{"formula": "NbInS2 (niobium indium sulfide)", "case": "slab cut parallel to the (11-20) plane, ≈8 Å thick, Nb → V substitution at the outermost Nb sites", "xc": "PBEsol", "mean distance to the nearest neighbour [Å]": 2.465, "height between the outermost atoms [Å]": 6.795, "distance from a replaced site to the nearest atom of the rest of the film [Å]": 2.282}
{"formula": "CaLaPd5P2 (calcium lanthanum palladium phosphide)", "sg": "#123", "case": "Ba_Ca defect, sublattice concentration 1/4", "xc": "vdW-DF2", "remark": "doubtful: it includes the strain energy of another functional's geometry", "substitution energy [eV]": 1.23}
{"formula": "ordered Al0.5In0.5B4P3Sb2", "sg": "#6", "xc": "HSE06", "onset of strong absorption (10 per μm) [eV]": 3.123, "reflectance at 589 nm [%]": 29.57, "refractive index at 589 nm": 3.383, "extinction coefficient at 589 nm": 0.047, "refractive index at 193 nm": 2.152, "extinction coefficient at 193 nm": 3.460}
{"formula": "Co4PdPt4Ni4 intermetallic", "sg": "#87", "xc": "optPBE-vdW", "remark": "doubtful: it includes the strain energy of another functional's geometry", "energy of mixing from Co4Pt5Ni4 and Co4Pd5Ni4 in the I4/m structure [meV/atom]": -14.64}
{"formula": "AmCl3 (americium chloride)", "sg": "#176", "case": "(0001) face, 4.1 Å thick film", "xc": "LDA+U", "computed band gap [eV]": 1.79}
{"formula": "ordered Sn0.5Ge0.5", "sg": "#8", "case": "Ge_Sn^0 defect (next to 3 Ge and 1 Sn), supercell size: 36 atoms", "xc": "LDA", "density of states within about 0.4 eV of the Fermi level [states/eV per atom]": 0.082}
{"formula": "HfIr6Si4 (hafnium iridium silicide)", "sg": "#187", "case": "Hf_Ir^0 defect (12-fold site), supercell size: 33 atoms", "xc": "HSE06", "density of states within about 0.4 eV of the Fermi level [states/eV per atom]": 0.306}
{"formula": "Ru4NiAl5 intermetallic", "sg": "#123", "xc": "r2SCAN", "density of states within about 0.4 eV of the Fermi level [states/eV per atom]": 0.607}
{"formula": "MnZrS3 (manganese zirconium sulfide)", "sg": "#11", "xc": "MACE-MPA-0 (machine-learned potential)", "lowest optical phonon at the zone centre (negative if imaginary) [cm⁻¹]": 68.02}
{"formula": "UO2F2", "sg": "#166", "case": "atomically thin sheet, 4 monolayers", "xc": "HISS+SOC", "computed smallest direct gap [eV]": 5.950}
{"formula": "NiTeO4", "sg": "Imma", "case": "(110) surface, 8.5 Å film", "xc": "HISS", "remark": "not the ground state", "electron affinity [eV]": 5.17}
{"formula": "CuNi2Ag3Al2 intermetallic", "sg": "#25", "xc": "HSE06", "computed band gap [eV]": 0.00}